Calculated properties

## MnPtSe2 in Pmma
PET-OMat-S (machine-learned potential) results
remark: doubtful: it relaxed to a cell whose proportions differ from the given one's by over 8%
shear modulus (Hill average): 13.71 GPa
Young's modulus (Hill average): 37.08 GPa
highest zone-centre vibration of the computed cell: 247.3 cm⁻¹